Simulation summary

UNCl(100) surface (P4/nmm), 3.8 Å thick film by HISS (remark: doubtful) -> computed bandgap energy 3.63 eV